Calculated properties

- NaSn2Sb2 (space group R3m): r2SCAN+rVV10 V/N 30.6 A^3/atom
- Sr3Cd3Si4O14 (space group Cm): r2SCAN meta-GGA V/N 14.6 A^3/atom
- Sr2Sc3Ge4 (space group Pnma): r2SCAN meta-GGA V/N 23.3 A^3/atom
- SrCaZr2O6 (space group R-3): r2SCAN meta-GGA V/N 14.3 A^3/atom
- TaV4S8 (space group Cm): r2SCAN meta-GGA V/N 18.2 A^3/atom
- ScZr5Cu2Ga2Si7S2 (space group Pmmn): DFT-LDA V/N 15.9 A^3/atom
- CsY3Sc2Zr3N9 (space group P3m1): r2SCAN+rVV10 V/N 13.8 A^3/atom
- NaCaSn3GeAs4 (space group R3m): r2SCAN+rVV10 V/N 24.7 A^3/atom
- Ba2Sc4Os2SnGe (space group P4/nmm): r2SCAN meta-GGA V/N 25.0 A^3/atom
- sulvanite-type Cu3TaSe4 (space group P-43m): r2SCAN+rVV10 V/N 22.1 A^3/atom
- Ba4CeMn3(PO4)8 (space group C2/m): HSE06 hybrid DFT V/N 14.0 A^3/atom
- Ta3MoS8 (space group Cm): r2SCAN+rVV10 V/N 19.1 A^3/atom